Calculated properties

At the hybrid DFT (HSE06) level, beta-tantalum oxynitride (elements: electronegative) shows an energy of the cheapest swap of the two most electronegative elements of 0.76 eV.